amorphous InGaZnO₄ quenched at 270 K/ps, O atom (bonded to 3 In; 3.35 Å from the defect) at interstitial H (charge -1; as a hydroxyl; nearest metals Ga at 2.3 Å, Ga at 2.8 Å, In at 3.3 Å, In at 3.3 Å and In at 3.6 Å) by HSE06 on r2SCAN geometries (remark: such values missed their lab check; a learned potential made the glass; metals trap two of the electrons, and in HSE06 such forms are almost never as stable as charge +1) → C_Q (e²qQ/h) of ¹⁷O 4.85 MHz